Calculated properties

When SrMoP2O8 [P-1, triclinic] is calculated with HSE06 hybrid DFT, the calculated minimum direct energy gap is 2.49 eV.